Computed values

Formula; Functional; Remark; Activation barrier from the adsorbed reactant [eV]
the reaction NH2* → NH* + H* on Ru(10-15); RPBE//rev-vdW-DF2; -; 1.33
surface reaction ZnI(ads) → Zn(ads) + I(ads) on Mo(110); r2SCAN+rVV10//rev-vdW-DF2; "the same calculation in rev-vdW-DF2 missed its lab check; a bond is so stretched that an adsorbate may be little more than its pieces; the path may rise further; the barrier may be far too high, as the path may not begin at the reactant's lowest pose; the path may not begin at the reactant's pose; only an estimate, as no saddle converged"; 0.90